Computed values

methyl-terminated amorphous SiO2 with residual OH (2.8 Si-CH3 and 1.4 OH per nm²), a model of SiOCH, reaction O-H* + Ru(acac)3 → O-Ru(acac)2* + Hacac (Ru(acac)3 = tris(acetylacetonato)ruthenium) at a full inhibitor layer of (dimethylamino)trimethylsilane (bound by SiMe3(NMe2) + H* → SiC3H9* + C2H7N; 0.7 per nm²), surface cell area 1.45 nm² by r2SCAN+rVV10 (remark: an unconfirmed saddle; one patch of a glass that a learned potential made; the slab may have a lower form) => shorter reacting H–O bond distance at the saddle point 1.15 Å, longer reacting H-O distance at the transition state 1.30 Å, reacting Ru-O distance at the transition state, shortest of 3 2.03 Å, maximum reacting Ru-O separation at the transition state among 3 3.72 Å
amorphous In-Zn mixed oxide with a molar In-to-Zn ratio of 1:5, Zn atom (bonded to 4 O; 3.44 Å from the defect) at an O vacancy holding one H (charge -1; as H on metal; the missing O was bonded to 4 Zn; nearest metals Zn at 1.8 Å, Zn at 1.9 Å, Zn at 2.2 Å, Zn at 2.8 Å and Zn at 3.4 Å) by HSE06 on r2SCAN geometries (remark: such values missed their lab check; a learned potential made the glass; it may ionize in a larger cell; metals trap two of the electrons, and in HSE06 such forms are almost never as stable as charge +1) => C_Q (e²qQ/h) of ⁶⁷Zn 22.9 MHz
Al(C2H5)Br* dissociation to Al(C2H5)* + Br* on the Al3Sc(111) surface exposing both Al and Sc by rev-vdW-DF2 => breaking Al-Br bond distance at the TS 3.30 Å, magnitude of the TS imaginary frequency with the slab atoms held fixed 27 cm^-1, total net Bader charge of the adsorbed species in the TS geometry -0.38 e, zero-point energy contribution to the forward activation barrier -0.01 eV
decomposition of surface-bound SiF2I to SiFI* and F* on Ru/Si-terminated CsCl-type RuSi (110) by harmonic transition-state theory on RPBE//rev-vdW-DF2 => log10 kf(200 °C) in s⁻¹ -0.5, log10 kf(300 °C) in s⁻¹ 1.9, log10 kf(400 °C) in s⁻¹ 3.5, log₁₀(k_−1/s⁻¹), reverse step, per site with θ = 1 for each reacting adsorbate, T = 300 °C 9.4
Lu-doped wurtzite GaN with Lu on 25% of cation sites, cell and ions relaxed to zero stress, single Ga36Lu12N48 SQS cell by r2SCAN+rVV10 => V/N_cation 24.90 Å³, c/a lattice parameter ratio 1.583, mean wurtzite internal parameter u 0.3846
the reaction MoO2(acac)2(g) + 12/7 Al(CH3)3(g) → Mo(s) + 12/7 Al(acac)(CH3)2(g) + 2/7 Hacac(g) + 3/7 CHCCCH(g) + 2 H2O(g), Hacac: acetylacetone (enol), acac: acetylacetonate by r2SCAN+rVV10//rev-vdW-DF2 (remark: this method missed its lab check, putting depositions too far uphill) => ΔEel for the reaction -0.41 eV, reaction Gibbs energy at 200 °C with all gaseous species at partial pressures of 1 bar -1.42 eV, reaction Gibbs energy at 300 °C with all gaseous species at partial pressures of 1 bar -1.63 eV, reaction Gibbs energy at 400 °C with all gaseous species at partial pressures of 1 bar -1.84 eV
nitrided SiO2 on 4H-SiC(11-20), Si atom (bonded to 4 O at 1.61 to 1.62 Å; 5.6 Å into the amorphous SiO2 from the interface) in a stack by PBEsol ΔSCF on HSE06 geometries (remark: atoms' shifts narrowly missed their lab check; one small model of the interface; the frozen core made Si's shifts 12% too large in test molecules; includes this model's interface dipole) => core-level shift (CLS) of Si 2p from its mean binding energy at interior sites of the 4H-SiC 2.52 eV, initial-state Si 2p CLS relative to the 4H-SiC interior mean 0.92 eV, screening contribution to the Si 2p binding energy shift relative to the average in the 4H-SiC interior 1.60 eV
NO adsorbed on Ir(111) precovered with 9.7 O per nm², 1.03 nm² cell by rev-vdW-DF2 (remark: the layer rearranges into a higher form than its reference, and a lower one may exist; the search may have missed a lower arrangement of the layer) => q_Bader(ads) -0.11 e, ΔΦ (after minus before adsorption) -0.32 eV, maximum harmonic vibrational wavenumber of the adsorbate 1857 cm^-1
H2O oxidative addition at the (acac)Ir fragment to form (acac)IrH(OH) in the gas phase, acac: acetylacetonate by ωB97X-D3(BJ) => ΔS‡ (298 K, 1 bar, singlet path, vs. separated reactants) -143.3 J/(mol K), ΔZPE‡ (singlet, relative to separated reactants) -2.2 kJ mol⁻¹
amorphous indium gallium zinc oxide with an atomic ratio of In:Ga:Zn = 2:1:2, Ga atom (with a share of the trapped electrons; neighbours O at 1.86, 1.89 and 1.94 Å; nearest metal In at 2.69 Å; 1.48 Å from the defect) at an O vacancy holding one H (charge -1; as H on metal; the missing O was bonded to 1 In, 1 Ga and 2 Zn; nearest metals Ga at 1.5 Å, In at 1.9 Å, Zn at 2.2 Å, In at 3.0 Å and In at 3.6 Å) by r2SCAN ΔSCF (remark: not checked against measurements; a learned potential made the glass; metals trap two of the electrons, and in HSE06 such forms are almost never as stable as charge +1; without the cell's charged background, about 0.2 eV higher per unit of positive charge) => ΔBE(Ga 2p) relative to the Ga mean in the defect-free film -0.47 eV
AlCl(SH)⁺ + Cl + 2e⁻ channel in electron ionization of gaseous AlCl2(SH) by B2GP-PLYP-D3(BJ)//ωB97X-D3(BJ) (remark: not checked against measurements) => thermodynamic threshold (T = 0 K) 12.36 eV
Sr single atom on pristine 1T-phase ZrS2 monolayer, free-standing by r2SCAN+rVV10 (remark: not checked against measurements; may not be converged; assumes that the spin changes freely) => Eb for penetration through the sheet, from the landing site 5.57 eV